Computed values

hexagonal ZrNiAl (P-62m, #189), Sc(Zr), on 1 of 9 sublattice sites | DFT (PBEsol) | energy of substitution: -0.03 eV
V8W (I4/mmm), Cr substituting for V (14-fold site), 1 in 24 | hybrid DFT (HSE06) | energy of substitution: 0.87 eV
alpha-Zn3P2 (P42/nmc), Ir substituting for Zn (site 1 of 3), 1 in 24 | SCAN+rVV10 (remark: doubtful: it includes the strain energy of another functional's geometry) | energy of substitution: 1.29 eV
Chevrel-phase SrMo6Se8, P(Se) (3-fold site), on 1 of 16 sublattice sites | DFT (r2SCAN) | energy of substitution: 1.18 eV
hexagonal Bi3Se3O (P63/m, #176), H(O), on 1 of 4 sublattice sites | r2SCAN+D3(BJ) | energy of substitution: 3.56 eV
Pd2MnTe4 (I41/amd), Se substituting for Te, 1 in 16 | hybrid DFT (HSE06) (remark: doubtful: it includes the strain energy of another functional's geometry) | energy of substitution: -0.03 eV
orthorhombic LiH2AsOF6 (Imma, #74), Mn(Li), on 1 of 4 sublattice sites | DFT (PBEsol) (remark: doubtful: two programs disagree under PBEsol) | energy of substitution: 3.17 eV
β-mercury(II) sulfide (F-43m, #216), Co(Hg), on 1 of 16 sublattice sites | AM05 (remark: doubtful: it includes the strain energy of another functional's geometry) | energy of substitution: 0.55 eV